Computed values

dissociative electron attachment to gas-phase RuBr2(CO)3 producing RuBr2(CO)2⁻ and CO; r²SCAN-D4//ωB97X-D3(BJ) (remark: not checked against measurements); thermochemical threshold Eth(0 K): -1.68 eV
gaseous CF3NF2, name: pentafluoromethylamine; ωB97M-V//ωB97X-D3(BJ) (remark: not checked against measurements); adiabatic electron affinity with substantial bond lengthening in the anion: 1.65 eV
Hf0.75Zr0.25O2:Al (Pca2₁, 12.5% cation-site substitution, 3.12% of O sites vacant for charge balance), zero stress, one Hf21Zr7Al4O62 special quasirandom structure (SQS); r²SCAN+rVV10 (remark: not checked against measurements); tr(ε∞)/3: 4.57
(001)-oriented monoclinic HfO2 after surface hydroxylation (7.6 × 10¹⁴ OH/cm² in bridging sites), C atom (in C2H3O2; bonded to 3 H and C) of reacted acetic acid (split into C2H3O2 (on Hf) and H (on O)), coverage 0.95 × 10¹⁴ cm⁻²; PBEsol ΔSCF on r²SCAN+rVV10 geometries (remark: its lab check passed, but had no case like this; other products may be lower); C 1s binding energy (referenced to the vacuum level of the adsorbate-free surface, calibrated to one measured line): 290.13 eV
decomposition of chemisorbed or physisorbed CH3C to surface-bound CH2C and H on Al/Ir-terminated IrAl(110); optB88-vdW//rev-vdW-DF2 (remark: the same calculation in rev-vdW-DF2 missed its lab check); barrier height from the adsorbed reactant to the transition state: 0.83 eV
gallium mononitride, N–Si defect pair (N_i–Si_Ga), charge 0, atom: N with 1 N at 1.44 Å, 1 Si at 1.66 Å and 1 Ga at 1.86 Å, part of the defect; HSE06 ΔSCF on r²SCAN geometries (remark: such values missed their lab check); EB(N 1s) − EB(N 1s, perfect crystal): -0.30 eV
W (space group Im-3m), interstitial N, most stable site, N next to 6 W; r2SCAN; minimum N-W distance: 1.93 Å; d(N–nearest ideal W site): 1.59 Å
RhSi (space group Pnma), free-standing 0.47 nm diameter [001] nanowire, 8 atoms per repeat, as Rh4Si4; PBEsol + non-self-consistent spin-orbit coupling on rescaled r²SCAN geometries (remark: partly reconstructed from the ideal cut); broadened density of states at the Fermi level (EF in the band gap): 0.0405 states/(eV atom)
corundum (aluminum(III) oxide), H incorporated on the O sublattice (HO), +1 charge state, 1 × 10²⁰ defects per cm³, at 300 K within the relaxation time approximation, excluding scattering by free carriers; r²SCAN + T-matrix and Boltzmann transport (remark: this method missed its lab check on dopants that give free carriers; the defect's scattering is probably a little low); phonon frequency at 50% cumulative lattice thermal conductivity: 4.7 THz; phonon mean free path Λ corresponding to a normalized cumulative thermal conductivity of 50%: 57 nm
gas-phase reaction BiH3 → BiH2 + H; PBE0-D3(BJ) (remark: not checked against measurements); bond dissociation energy at 298 K (as an enthalpy): 238.8 kJ mol⁻¹; ΔS(298 K, 1 bar) for the reaction: 116 J/(mol K)
isolated neutral F–F diatomic system, lowest electronic state found, classical scattering by the repulsive part of the potential, F striking F at rest, by laboratory energy; scalar-relativistic r²SCAN (remark: not checked against measurements); nuclear contribution to the stopping cross section at 200 eV: 142 eV Å²; nuclear contribution to the stopping cross section at 600 eV: 241 eV Å²; nuclear contribution to the stopping cross section at 2000 eV: 354 eV Å²; nuclear contribution to the stopping cross section at 6000 eV: 385 eV Å²
a free-standing (100) film of 6 cation layers cut from brookite (Pbca) TiO2, indexed on a 9.2 × 5.4 × 5.1 Å cell, in-plane lattice relaxed, with areas as cut, bare; HSE06 on r²SCAN+rVV10 geometries (remark: this method missed its lab check; the k-mesh can miss a band edge); depth of the bulk valence band maximum below the average of the two surface vacuum levels: 8.87 eV